First-principles data

- 4H-ZnS (space group P63mc), -3% uniaxial strain along [1-100]: PBEsol ΔE vs. the undeformed cell 5.547 meV/atom, uniaxial stress σ (positive in tension) -2.778 GPa
- MnTiO$_3$-II, (0001) in-plane biaxial strain of -2.4%: r2SCAN (remark: doubtful) ΔE vs. the undeformed cell 13.95 meV/atom
- SnGeSi$_7$C$_3$ (space group No. 8), (001) in-plane biaxial strain of -1.5%: PET-OMat-S (machine-learned potential) ΔE vs. the undeformed cell 4.882 meV/atom, mean in-plane stress (negative in compression) -3.277 GPa
- InNi$_4$La$_2$Si$_3$ (space group No. 115), uniaxial strain ∥ [100]: -4.5%: CHGNet 0.3.0 (machine-learned potential) ΔE vs. the undeformed cell 5.008 meV/atom, uniaxial stress σ (positive in tension) -2.143 GPa
- Ni$_7$Pt (space group No. 187), (0001) in-plane biaxial strain of -1.2%: MEAM (force field) ΔE vs. the undeformed cell 4.477 meV/atom, mean in-plane stress (negative in compression) -5.369 GPa
- AgCrZr$_2$ (space group No. 123), (001) in-plane biaxial strain of -2%: PBEsol (remark: doubtful) ΔE vs. the undeformed cell 6.009 meV/atom
- BiPbAu (space group No. 156), (0001) in-plane biaxial strain of -1%: PET-OMat-S (machine-learned potential) ΔE vs. the undeformed cell 0.851 meV/atom, mean in-plane stress (negative in compression) -0.449 GPa
- TiZrHf$_2$Si$_4$ (space group No. 6), [100] axis strained by -4.5%, remaining dimensions unchanged: r2SCAN (remark: doubtful) ΔE vs. the undeformed cell 37.61 meV/atom
- lead zirconate (PbZrO$_3$) (space group No. 11), uniaxial strain ∥ [010]: -1.2%: r2SCAN ΔE vs. the undeformed cell 1.026 meV/atom, uniaxial stress σ (positive in tension) -1.768 GPa
- β-vanadium pentoxide, [010] axis strained by +3%, remaining dimensions unchanged: MACE-MPA-0+D3(BJ) (machine-learned potential) ΔE vs. the undeformed cell 6.696 meV/atom, uniaxial stress σ (positive in tension) 5.951 GPa
- BiTl$_2$O$_5$ (space group No. 15), uniaxial strain ∥ [100]: -1.5%: MACE-MPA-0 (machine-learned potential) ΔE vs. the undeformed cell 0.584 meV/atom, uniaxial stress σ (positive in tension) -0.770 GPa
- Ga$_2$In$_4$Se$_5$S (space group No. 156), [1-100] axis strained by +2.4%, remaining dimensions unchanged: PET-MAD-S 1.6+D3(BJ) (machine-learned potential) ΔE vs. the undeformed cell 3.676 meV/atom, uniaxial stress σ (positive in tension) 1.775 GPa
- Sn$_2$ZrS$_4$Se$_2$ (space group No. 12), (001) in-plane biaxial strain of +3%: optB88-vdW ΔE vs. the undeformed cell 14.48 meV/atom, mean in-plane stress (negative in compression) 2.978 GPa
- Pb3CdTe4 (space group R-3m), +2.4% biaxial strain in the (0001) plane, other dimensions held: PET-MAD-S 1.6 (machine-learned potential) ΔE vs. the undeformed cell 10.16 meV/atom, mean in-plane stress (negative in compression) 1.941 GPa
- Sn$_6$AgNi$_2$ (space group No. 12), +1.5% biaxial strain in (001), no Poisson relaxation: PET-MAD-S 1.6 (machine-learned potential) ΔE vs. the undeformed cell 3.656 meV/atom, mean in-plane stress (negative in compression) 1.733 GPa
- Zr4GaSiC2 (space group P-6m2), +1.2% biaxial strain in the (10-10) plane: PET-OMat-S (machine-learned potential) ΔE vs. the undeformed cell 3.510 meV/atom, mean in-plane stress (negative in compression) 2.758 GPa
- SnZnAg$_2$S$_3$Te (space group No. 8), +3% shear, axes [100] and [010]: MACE-MPA-0 (machine-learned potential) ΔE vs. the undeformed cell 0.449 meV/atom, τ$_{shear}$ 0.188 GPa
- Ga$_4$In$_3$Sb$_3$As$_4$ (space group No. 160), (10-10) in-plane biaxial strain of -1%: PET-MAD-S 1.6 (machine-learned potential) ΔE vs. the undeformed cell 1.998 meV/atom, mean in-plane stress (negative in compression) -1.119 GPa
- C$_{14}$H$_{14}$N$_4$O$_6$ (space group No. 2), uniaxial strain ∥ [100]: +3%: r²SCAN+D3(BJ) ΔE vs. the undeformed cell 0.265 meV/atom, uniaxial stress σ (positive in tension) 0.295 GPa
- IrNb (space group No. 123), uniaxial strain ∥ [001]: -2%: PBEsol (remark: doubtful) ΔE vs. the undeformed cell 7.302 meV/atom
- SnPbMgTe$_3$ (space group No. 156), uniaxial strain ∥ [0001]: +1.5%: PBEsol ΔE vs. the undeformed cell 0.749 meV/atom, uniaxial stress σ (positive in tension) 0.622 GPa
- SrBa$_2$I$_6$ (space group No. 189), uniaxial strain ∥ [11-20]: -1.6%: r2SCAN ΔE vs. the undeformed cell 0.905 meV/atom, uniaxial stress σ (positive in tension) -0.434 GPa
- triclinic magnesium pyrovanadate, uniaxial strain ∥ [010]: +1%: r2SCAN ΔE vs. the undeformed cell 0.422 meV/atom, uniaxial stress σ (positive in tension) 1.112 GPa
- Mn$_4$WHf (space group No. 216), [111] axis strained by +4.5%, remaining dimensions unchanged: r2SCAN (remark: doubtful) ΔE vs. the undeformed cell 29.51 meV/atom